DFT results

We ran r²SCAN on an O atom (bonded to 2 In and 2 Zn; 3.40 Å from the defect) at interstitial H (charge +1; as a hydroxyl; nearest metals Zn at 2.4 Å, Ga at 2.5 Å, Ga at 2.5 Å, In at 2.6 Å and In at 3.0 Å) in low-density a-InGaZnO4 (ρ = 5.53 g/cm³) (remark: such values missed their lab check; a learned potential made the glass) and found that its quadrupole coupling C_Q of ¹⁷O is -1.52 MHz and its field-gradient asymmetry η is 0.09.